r2SCAN+rVV10 predicts that the Ni3S2(10-11)/CaCN2(01-12) interface (remark: this method failed a lab check: work of separation) has a work of interfacial separation of 0.622 J m⁻².
r2SCAN+rVV10 with HSE06 band edges predicts that Pt(001) on Ga2O3(01−12) (corundum structure) has an n-type Schottky barrier height of 1.82 eV. As measured, Pt on Ga2O3 (β) has a Schottky barrier for electrons of 1.59 eV (single crystal, (010) face, 300 K, C-V).
r2SCAN gives Ru/GaAs(001) a γ_int of 1.46 J m⁻².
HSE06 + SOC gives GaAs/Al0.125Ga0.875As0.75P0.25 on GaAs(110) a conduction band offset ΔEc (positive if lower in GaAs) of 0.152 eV, a valence band offset ΔEv (positive if lower in Al0.125Ga0.875As0.75P0.25) of 0.153 eV, a theoretical band gap of GaAs of 1.30 eV and a theoretical band gap of Al0.125Ga0.875As0.75P0.25 of 1.61 eV.
r2SCAN+rVV10 with HSE06 band edges predicts that a film of HfSe2(0001) on tetragonal PbTiO3(100) has a valence band offset ΔEv (positive if lower in PbTiO3) of 0.246 eV and a conduction band offset ΔEc (positive if lower in PbTiO3) of -1.61 eV.
r2SCAN+rVV10 gives the Rh(110)/InBr(110) interface a minimum interfacial distance of 2.57 Å and an interface dipole of -0.125 eV.
r2SCAN+rVV10 predicts that the TiW(111) [bcc (111)]/Si(111) interface has a minimum interfacial distance of 2.38 Å and an interface dipole of -0.224 eV.
r2SCAN predicts that Pd2Ge/AlGaAs2(110) has a γ_int of 0.914 J m⁻².
r2SCAN+rVV10 with HSE06 band edges predicts that a Pb(111)/SrF2(111) stack has an n-type Schottky barrier height of 3.48 eV.
r2SCAN+rVV10 with HSE06 band edges predicts that a film of SrSb2O6(10-11) on Nb2O5(100) has a valence band offset ΔEv (positive if lower in Nb2O5) of -0.642 eV and a conduction band offset ΔEc (positive if lower in Nb2O5) of 0.106 eV.
r2SCAN+rVV10 with HSE06 band edges predicts that a film of LaYO3(100) on Lu2O3(110) has a valence band offset ΔEv (positive if lower in Lu2O3) of 0.0597 eV and a conduction band offset ΔEc (positive if lower in Lu2O3) of 0.700 eV.
r2SCAN+rVV10 predicts that the AgInSe2(110)/cubic CdSe(110) interface has a work of interfacial separation of 0.888 J m⁻², a minimum interfacial distance of 2.61 Å and an interface dipole of 0.109 eV.